DFT results

Task: estimate the DFT (r2SCAN) result for NbMo2 in I4/mmm.
Answer: electronic density of states near the Fermi level (within about 0.2 eV) 0.457 states/eV per atom, Fermi velocity averaged over the Fermi surface 7.811 10⁵ m/s, arithmetic mean of the Voigt and Reuss shear moduli 102.2 GPa, Hill-averaged Young's modulus 268.4 GPa, elastic modulus C11 434.7 GPa and elastic modulus C12 144.4 GPa

Q: What does revPBE give for Ag2CuRu in P3m1?
A: The electronic density of states near the Fermi level (within about 0.2 eV) is 0.797 states/eV per atom and the Fermi velocity averaged over the Fermi surface is 4.080 10⁵ m/s.

Q: What does rev-vdW-DF2 give for AlB2-type NbB2 in P6/mmm?
A: The electronic density of states near the Fermi level (within about 0.2 eV) is 0.346 states/eV per atom and the Fermi velocity averaged over the Fermi surface is 8.188 10⁵ m/s.

Q: What does DFT (PBEsol) give for RuCoGa2 in P4/mmm?
A: The electronic density of states near the Fermi level (within about 0.2 eV) is 0.587 states/eV per atom, the Fermi velocity averaged over the Fermi surface is 3.565 10⁵ m/s, the arithmetic mean of the Voigt and Reuss shear moduli is 97.95 GPa, the Hill-averaged Young's modulus is 254.7 GPa, the elastic modulus C11 is 306.1 GPa and the elastic modulus C12 is 161.5 GPa.

Task: estimate the WC result for TiMoN2 in P-6m2.
Answer: electronic density of states near the Fermi level (within about 0.2 eV) 0.347 states/eV per atom and Fermi velocity averaged over the Fermi surface 2.079 10⁵ m/s

Q: What does SCAN give for CsCl-type PdCa in Pm-3m?
A: The electronic density of states near the Fermi level (within about 0.2 eV) is 0.358 states/eV per atom.

Task: estimate the WC result for hexagonal MoP.
Answer: electronic density of states near the Fermi level (within about 0.2 eV) 0.387 states/eV per atom and Fermi velocity averaged over the Fermi surface 6.253 10⁵ m/s

Task: estimate the DFT (r2SCAN) result for WNb in Pm-3m (lattice parameters set to WMo values).
Answer: electronic density of states near the Fermi level (within about 0.2 eV) 0.513 states/eV per atom, Fermi velocity averaged over the Fermi surface 9.183 10⁵ m/s, intraband plasma frequency ωp (isotropic average) 8.853 eV and ρ0λ averaged over transport directions 6.404 10⁻¹⁶ Ω m²

Q: What does DFT (PBEsol) give for HfWC in P3m1?
A: The electronic density of states near the Fermi level (within about 0.2 eV) is 0.363 states/eV per atom, the Fermi velocity averaged over the Fermi surface is 2.249 10⁵ m/s, the arithmetic mean of the Voigt and Reuss shear moduli is 114.7 GPa, the Hill-averaged Young's modulus is 298.0 GPa, the elastic modulus C11 is 438.1 GPa and the elastic modulus C12 is 160.6 GPa.

Q: What does TPSS give for TaAg3 in Pm-3m?
A: The electronic density of states near the Fermi level (within about 0.2 eV) is 1.768 states/eV per atom and the Fermi velocity averaged over the Fermi surface is 2.213 10⁵ m/s.

Task: estimate the DFT (PBE) result for perovskite MgCNi3 (+2% biaxial strain parallel to (001)).
Answer: electronic density of states near the Fermi level (within about 0.2 eV) 0.883 states/eV per atom, strain energy per atom 9.053 meV/atom and half-trace of the in-plane stress tensor (compression negative) 6.355 GPa

Q: What does DFT (r2SCAN) give for ordered Sn0.25Si0.75 in P3m1 (lattice parameters set to GeSi3 values) (remark: doubtful)?
A: The electronic density of states near the Fermi level (within about 0.2 eV) is 0.063 states/eV per atom.